Simulation summary

At the RPBE at r²SCAN's lattice level, interstitial H in C (Fd-3m) (charge +1, C1 but nearly C2 symmetry) shows a mean H–C distance over 2 neighbors of the defect H atom in a 96-site cell with one k-point of 1.148 Å.